Simulation summary

crystal & space group & theory & remark & energy of formation [eV per atom] \\
\hline
ThCr2Si2-type LaCo2P2 & I4/mmm & GGA-PBEsol & - & -1.1 \\
ordered In$_{0.75}$Al$_{0.25}$Sb$_{0.25}$As$_{0.75}$ & #25 & MS2 & doubtful: it includes the strain energy of another functional's geometry & -0.2 \\